Simulation summary

K5HfTe3Cl3 in P2_1/m, monoclinic
functional: r2SCAN+rVV10
calculated density: 3.63 g/cm³
energy relative to competing phases: 41 meV atom⁻¹
cohesion energy: 3.59 eV per atom

YVGe3 (yttrium vanadium germanide) in P6_3/mmc, hexagonal
functional: PBE
calculated density: 6.42 g/cm³
energy relative to competing phases: 59 meV atom⁻¹
cohesion energy: 4.61 eV per atom
DOS(EF): 0.39 per eV per atom

RaMg2Sb2 (radium magnesium antimonide) in P-3m1, trigonal
functional: r2SCAN+rVV10
calculated density: 5.15 g/cm³
cohesion energy: 3.08 eV per atom

Ru-Rh compound Ru2Rh in Cmcm, orthorhombic
functional: PBE
calculated density: 12.20 g/cm³
energy relative to competing phases: -4 meV atom⁻¹
cohesion energy: 6.42 eV per atom
DOS(EF): 0.84 per eV per atom

Pr-Hg compound PrHg2 in P6/mmm, hexagonal
functional: r2SCAN
calculated density: 11.64 g/cm³
energy relative to competing phases: -21 meV atom⁻¹
DOS(EF): 0.65 per eV per atom

KPdH2 (potassium palladium hydride) in Cmcm, orthorhombic
functional: r2SCAN+rVV10
calculated density: 3.73 g/cm³
energy relative to competing phases: 92 meV atom⁻¹
cohesion energy: 2.72 eV per atom
DOS(EF): 0.38 per eV per atom

Ca2Zn2I (calcium zinc iodide) in P6_3/mmc, hexagonal
functional: r2SCAN+rVV10
calculated density: 4.14 g/cm³
energy relative to competing phases: -16 meV atom⁻¹
cohesion energy: 2.61 eV per atom
DOS(EF): 0.44 per eV per atom

RaHI in P4/nmm, tetragonal
functional: r2SCAN+rVV10
calculated density: 6.36 g/cm³
energy relative to competing phases: -52 meV atom⁻¹
cohesion energy: 3.22 eV per atom

Nb2O3BrCl3 in Pna2_1, orthorhombic
functional: r2SCAN
calculated density: 3.13 g/cm³
energy relative to competing phases: 7 meV atom⁻¹
cohesion energy: 5.07 eV per atom

TlScTe2 (thallium scandium telluride) in R-3m, rhombohedral
functional: r2SCAN+rVV10
calculated density: 6.73 g/cm³
energy relative to competing phases: -57 meV atom⁻¹
cohesion energy: 3.97 eV per atom

SrRh3Tl5 in P6/mmm
functional: r2SCAN
calculated density: 10.66 g/cm³
cohesion energy: 3.28 eV per atom
DOS(EF): 0.505 per eV per atom

SrBi in Fm-3m
functional: r2SCAN
calculated density: 6.12 g/cm³
cohesion energy: 2.77 eV per atom
DOS(EF): 1.533 per eV per atom

Hf3Zr9O4 (hafnium zirconium oxide) in R32, rhombohedral
functional: r2SCAN+rVV10
calculated density: 8.37 g/cm³
energy relative to competing phases: 4 meV atom⁻¹
cohesion energy: 6.87 eV per atom
DOS(EF): 0.34 per eV per atom

BiSb (bismuth antimonide) in Fm-3m, cubic
functional: PBEsol
calculated density: 8.81 g/cm³
DOS(EF): 0.33 per eV per atom
experiment: BiSb (R-3m): density 8.392 g/cm³ (284.15 K, specific gravity of Bi-Sb alloy)

cotunnite-type BaBrCl
functional: r2SCAN+rVV10
calculated density: 4.54 g/cm³
energy relative to competing phases: -21 meV atom⁻¹
cohesion energy: 4.50 eV per atom
experiment: BaBrCl (Pnma): density 4.5 g/cm³ (Eu-doped)

Li10Zn4O9 (lithium zinc oxide) in P4_2/nmc, tetragonal
functional: r2SCAN
calculated density: 3.65 g/cm³
energy relative to competing phases: -5 meV atom⁻¹
cohesion energy: 3.94 eV per atom

Y2CI in P63/mmc
functional: r2SCAN
calculated density: 5.79 g/cm³
energy relative to competing phases: -26 meV atom⁻¹
cohesion energy: 5.21 eV per atom
DOS(EF): 0.57 per eV per atom

TlNbO3 (thallium niobium oxide) in P4mm, tetragonal
functional: vdW-DF-cx
calculated density: 8.34 g/cm³
energy relative to competing phases: 39 meV atom⁻¹

NaInI2 in R-3m
functional: r2SCAN+rVV10
calculated density: 4.40 g/cm³
energy relative to competing phases: 44 meV atom⁻¹
cohesion energy: 2.62 eV per atom

Ba2PdTe4 in Immm
functional: PBEsol
calculated density: 5.93 g/cm³
DOS(EF): 0.22 per eV per atom

ZnNi(CN)4 in P4_2/mmc, tetragonal
functional: r2SCAN
calculated density: 1.06 g/cm³
energy relative to competing phases: 253 meV atom⁻¹
cohesion energy: 5.39 eV per atom

PtP2H2 in Pbca, orthorhombic
functional: r2SCAN+rVV10
calculated density: 6.44 g/cm³
cohesion energy: 3.97 eV per atom

CaThB2N2 in Amm2, orthorhombic
functional: r2SCAN
calculated density: 6.88 g/cm³
energy relative to competing phases: 79 meV atom⁻¹
cohesion energy: 6.18 eV per atom
DOS(EF): 0.29 per eV per atom

K-Au compound K2Au in Pnma, orthorhombic
functional: r2SCAN
calculated density: 4.00 g/cm³
energy relative to competing phases: 49 meV atom⁻¹
cohesion energy: 1.90 eV per atom
DOS(EF): 0.76 per eV per atom